DFT results

Au2BrCs6I3 in No. 12, Mössbauer signal from 197Au nuclei | r2SCAN+rVV10 | electric quadrupole splitting at the gold nucleus -0.13 mm/s | Vzz(Au) -1.26 ×10²¹ V/m² | EFG asymmetry (Au) 0.00
Ga3IrLa3Si2 in No. 189, Mössbauer signal from 193Ir nuclei | DFT-r2SCAN | electric quadrupole splitting at the iridium nucleus 0.58 mm/s | Vzz(Ir) 3.79 ×10²¹ V/m² | EFG asymmetry (Ir) 0.00
Fe3IrNi6 in No. 11, Mössbauer signal from 193Ir nuclei | DFT-r2SCAN | electric quadrupole splitting at the iridium nucleus -0.80 mm/s | Vzz(Ir) -5.00 ×10²¹ V/m² | EFG asymmetry (Ir) 0.52
BaAuIn2Al in I4mm, 197Au Mössbauer spectrum | DFT-r2SCAN | electric quadrupole splitting at the gold nucleus -1.05 mm/s | Vzz(Au) -9.94 ×10²¹ V/m² | EFG asymmetry (Au) 0.00
AuCu4Pd in No. 11, Mössbauer signal from 197Au nuclei | DFT-r2SCAN | electric quadrupole splitting at the gold nucleus -0.18 mm/s | Vzz(Au) -1.72 ×10²¹ V/m² | EFG asymmetry (Au) 0.14
Ba4IrAuBr2 in P2/m, 193Ir Mössbauer spectrum | r2SCAN+rVV10 | electric quadrupole splitting at the iridium nucleus -0.96 mm/s | Vzz(Ir) -6.04 ×10²¹ V/m² | EFG asymmetry (Ir) 0.41
GaIr2Li2SiTi2 in No. 115, Mössbauer signal from 193Ir nuclei | DFT-r2SCAN | electric quadrupole splitting at the iridium nucleus 1.10 mm/s | Vzz(Ir) 6.92 ×10²¹ V/m² | EFG asymmetry (Ir) 0.46
BaIrNi2 in No. 166, Mössbauer signal from 193Ir nuclei | DFT-r2SCAN | electric quadrupole splitting at the iridium nucleus 2.63 mm/s | Vzz(Ir) 17.0 ×10²¹ V/m² | EFG asymmetry (Ir) 0.00
IrBi2 in Pnnm, 193Ir Mössbauer spectrum | r2SCAN+rVV10 | electric quadrupole splitting at the iridium nucleus 2.81 mm/s | Vzz(Ir) 17.8 ×10²¹ V/m² | EFG asymmetry (Ir) 0.37
AuHf4N2Zn in No. 187, Mössbauer signal from 197Au nuclei | DFT-r2SCAN | electric quadrupole splitting at the gold nucleus -6.10 mm/s | Vzz(Au) -57.5 ×10²¹ V/m² | EFG asymmetry (Au) 0.00
Au6K8O in No. 148, Mössbauer signal from 197Au nuclei | DFT-r2SCAN | electric quadrupole splitting at the gold nucleus -1.69 mm/s | Vzz(Au) -15.8 ×10²¹ V/m² | EFG asymmetry (Au) 0.22
Au2Cs5Pt in No. 55, Mössbauer signal from 197Au nuclei | DFT-r2SCAN | electric quadrupole splitting at the gold nucleus 0.22 mm/s | Vzz(Au) 1.96 ×10²¹ V/m² | EFG asymmetry (Au) 0.53
Al2AuLaPd in No. 129, Mössbauer signal from 197Au nuclei | DFT-r2SCAN | electric quadrupole splitting at the gold nucleus -0.95 mm/s | Vzz(Au) -8.98 ×10²¹ V/m² | EFG asymmetry (Au) 0.00
B7IrY3 in No. 63, Mössbauer signal from 193Ir nuclei | DFT-r2SCAN | electric quadrupole splitting at the iridium nucleus 0.49 mm/s | Vzz(Ir) 2.91 ×10²¹ V/m² | EFG asymmetry (Ir) 0.80
AuFePSr in No. 129, Mössbauer signal from 197Au nuclei | DFT-r2SCAN | electric quadrupole splitting at the gold nucleus 4.53 mm/s | Vzz(Au) 42.7 ×10²¹ V/m² | EFG asymmetry (Au) 0.07
CsAuThTe3 in Cmcm, 197Au Mössbauer spectrum | r2SCAN+rVV10 | electric quadrupole splitting at the gold nucleus -0.40 mm/s | Vzz(Au) -3.81 ×10²¹ V/m² | EFG asymmetry (Au) 0.04
AuF6Ir in No. 2, Mössbauer signal from 197Au nuclei | r2SCAN+rVV10 | electric quadrupole splitting at the gold nucleus -2.00 mm/s | Vzz(Au) -18.4 ×10²¹ V/m² | EFG asymmetry (Au) 0.38
FeNi2AuN in P4/mmm, 197Au Mössbauer spectrum | DFT-r2SCAN | electric quadrupole splitting at the gold nucleus -0.18 mm/s | Vzz(Au) -1.73 ×10²¹ V/m² | EFG asymmetry (Au) 0.00
IrMgNi in No. 74, Mössbauer signal from 193Ir nuclei | DFT-r2SCAN | electric quadrupole splitting at the iridium nucleus -2.72 mm/s | Vzz(Ir) -17.5 ×10²¹ V/m² | EFG asymmetry (Ir) 0.20
Au2Pd5 in No. 15, Mössbauer signal from 197Au nuclei | DFT-r2SCAN | electric quadrupole splitting at the gold nucleus -0.08 mm/s | Vzz(Au) -0.65 ×10²¹ V/m² | EFG asymmetry (Au) 0.97
AuMnPd in No. 8, Mössbauer signal from 197Au nuclei | DFT-r2SCAN | electric quadrupole splitting at the gold nucleus -0.82 mm/s | Vzz(Au) -7.07 ×10²¹ V/m² | EFG asymmetry (Au) 0.78
Au2Ga4Mg3 in No. 12, Mössbauer signal from 197Au nuclei | DFT-r2SCAN | electric quadrupole splitting at the gold nucleus 3.05 mm/s | Vzz(Au) 28.5 ×10²¹ V/m² | EFG asymmetry (Au) 0.21
AlHfIr2 in No. 123, Mössbauer signal from 193Ir nuclei | DFT-r2SCAN | electric quadrupole splitting at the iridium nucleus 2.34 mm/s | Vzz(Ir) 14.2 ×10²¹ V/m² | EFG asymmetry (Ir) 0.65
AuIr2Mg4 in No. 139, Mössbauer signal from 197Au nuclei | DFT-r2SCAN | electric quadrupole splitting at the gold nucleus 4.32 mm/s | Vzz(Au) 40.7 ×10²¹ V/m² | EFG asymmetry (Au) 0.00